compound	space group	method	result
MoTi	Cmme, No. 67	PET-MAD-S 1.6 (machine-learned potential)	volume 16 Å³ per atom
CdInGaTe4	I-4	DFT (PBEsol)	hole mass (harmonic mean over directions) 0.174 m_e; shear modulus (Hill average) 16.48 GPa; Young's modulus (Hill average) 41.65 GPa; elastic constant C11 43.20 GPa; elastic constant C12 23.41 GPa; elastic constant C13 22.04 GPa